Calculated properties

r2SCAN with HSE06 band edges predicts that a Cr interstitial defect in tetragonal barium titanate (μ_i = μ_i(pure element) for every species) (remark: the perfect host is probably unstable at 0 K; a lower state may be missing; not checked against measurements) has an E_form (E_F at midgap) of 0.38 eV and a defect charge state q (E_F at midgap) of 2 e.

harmonic transition-state theory on rev-vdW-DF2 gives the reaction CNH* → CN* + H* on Al-terminated RuAl(100) (remark: this method missed its lab check on barriers; a much lower path may exist) a log10(k_f/s⁻¹) at 200 °C of 0.5, a log10(k_f/s⁻¹) at 300 °C of 2.9, a log10(k_f/s⁻¹) at 400 °C of 4.5 and a log10 of the site-normalized backward rate constant in s⁻¹ at unit coverages, 300 °C of -1.6.

LAK on r2SCAN geometries gives an O atom (bonded to 2 In and 1 Ga; 2.47 Å from the defect) at interstitial H (charge -1; as H on metal; nearest metals In at 1.9 Å, In at 2.0 Å, Ga at 2.8 Å, Ga at 3.0 Å and In at 3.5 Å) in amorphous In-Ga-Zn-O (In:Ga:Zn = 3:2:1) (remark: such values missed their lab check; a learned potential made the glass; the structure isn't a minimum in HSE06; usually not the lowest form at this charge) a C_Q(¹⁷O) of 4.90 MHz.

r²SCAN gives O substituting for Si in an off-center position in vanadium disilicide (VSi2) [No. 180] (remark: not checked against measurements) a formation energy relative to the most stable O site in the extreme V-rich limit, where a native defect has zero formation energy of 0.00 eV, a formation energy relative to the most stable O site in the extreme Si-rich limit, where a native defect has zero formation energy of 3.05 eV and an E_f − E_f,min for O sites at mid-range chemical potentials of 0.42 eV.

PBEsol ΔSCF on r2SCAN+rVV10 geometries predicts that an O atom (bonded to 3 W of the surface) of the adsorbed product of the step MoO2Cl2 → MoOCl2* + O* on bare W(110) (coverage 0.88 per nm²) (remark: not checked against measurements; the product may have lower forms) has an O 1s core-electron binding energy shift (ΔCEBE) relative to O bound to Mo in an isolated MoO2Cl2 molecule once the adsorbate-free substrate's work function is added of -2.80 eV.

rev-vdW-DF2 predicts that cyclo[C(C)CHCHCHCH] adsorbate on the Ni-terminated δ-Ni2Si(100) facet (axes b < a < c) (remark: this method missed its lab check) has an energy of formation from CH4(g) and H2(g) of 6.97 eV.

HSE06-D3(BJ)//r2SCAN+rVV10 gives the etch step *HfCl3 + *O + HF(g) + H2O(g) → *HfCl3-F + *O-H + H2O(g) (HF splitting its H-F bond over HfCl3 and O, with H2O as the proton's relay) on chlorinated (-111) surface of monoclinic HfO2, with 2.3 terminal and 6.9 bridging Cl per nm² (surface area of 1.31 nm² per cell) (remark: not checked against measurements; includes the strain of a crowded layer) a ΔE_rxn (separated reactants → separated products) of 0.44 eV and an overall reaction energy at the most favorable site found, separated reactants to separated products of -0.28 eV.

r2SCAN+rVV10 gives monoclinic (P21/c) HfO2 with Ca on 3.12% of the cation sites and compensating vacancies on 1.56% of the O sites (clamped to the polar phase's (111) plane at +1% biaxial strain, in its own lowest orientation, one quasi-random Hf31CaO63 cell) a mean Z* of Ca of 2.60 e, a mean Z* of Hf of 5.13 e and a mean Z* of O of -2.57 e.